First-principles data

CrLaN2 [#43] by DFT-r2SCAN -> magnetization M 0.7 μB per atom